crystal & system & functional & remark & vertical level above valence band of ZnO (charge +1 to +2) [eV] & relaxation energy after the vertical transition (charge +1 to +2) [eV] & mass-weighted displacement ΔQ between the charge states (+2/+1) [amu^½ Å] \\
\hline
O vacancy near the a-Al2O3/ZnO(11-20) interface & 5.3 Å into the amorphous Al2O3 from interface 2, at a site bonded to 3 Al & HSE06 & one site in one model; one charge is only metastable; a nearby site is lower; a lower state of another sort isn't counted; not converged with the cell's size; a lower structure may be missing; this method missed its lab check; includes rebonding & 1.40 & 3.08 & 14.3 \\